hydrogen-passivated Ge(100)-2×1 surface with one hydrogen atom on each dimer atom, etch step (*Ge)GeF3 + HF(g) + H2O(g) → *GeH + GeF4(g) + H2O(g) (HF breaking the last Ge-Ge back bond, with H2O as the proton's relay; once the site has reacted with 2 HF), simulation box with 1.28 nm² in-plane area by r2SCAN+rVV10 (remark: its k-points omit Γ, so the gap may be too wide; may include the relief of strain in an etched pit) -> highest occupied level of the slab (after the step, with any gaseous product gone, relative to vacuum) -4.94 eV, lowest unoccupied level of the slab (after the step, with any gaseous product gone, relative to vacuum) -3.44 eV
OH-terminated α-cristobalite SiO2(101) with 4.9 OH nm⁻² as single silanols, reaction O-SiHCl2* + H → O-SiCl2* + H2 (hydrogen abstraction by a radical; following O-H* + SiHCl3 → O-SiHCl2* + HCl; the grafted Si is bonded to one O of the surface), simulation box cross-sectional area: 1.63 nm2 by r2SCAN+rVV10 -> highest occupied level of the slab (before the step, relative to vacuum) -8.08 eV, lowest unoccupied level of the slab (before the step, relative to vacuum) -1.37 eV, change in the cell's outward dipole (at the transition state, from the surface before the step) -0.06 e Å
otherwise Cl-covered Si(001)-2×1, reaction C2H4(g) → C2H4* (addition to dangling bonds; one C atom bonds to each site) at the two atoms of one dimer (bare Si and bare Si), 2.36 nm² cell by r2SCAN+rVV10 (remark: its k-points omit Γ, so the gap may be too wide) -> highest occupied level of the slab (before the step, relative to vacuum) -6.06 eV, lowest unoccupied level of the slab (before the step, relative to vacuum) -4.90 eV
amorphous Al2O3 with 7.2 OH per nm², inhibitor layer of butyltrihydroxysilane (bound by Si(nBu)(OH)3 + OH* → SiC4H11O3* + H2O), 1.11 nm² cell, 0.9 molecules per nm² by r2SCAN+rVV10 (remark: one patch of a glass that a learned potential made; sensitive to the site; the slab has a lower form) -> highest occupied level of the slab (relative to vacuum) -6.75 eV, lowest unoccupied level of the slab (relative to vacuum) -2.11 eV